monoclinic ScBi3Ru2O9 (C2/m), 20 GPa / r²SCAN+rVV10 / density of states within about 0.4 eV of the Fermi level: 0.265 states/eV per atom / spin polarisation near the Fermi level: -68.74 % / largest spin moment on one atom: 0.713 μB
PtSbS (P213), at 6 GPa / LAK / density of states within about 0.4 eV of the Fermi level: 0.394 states/eV per atom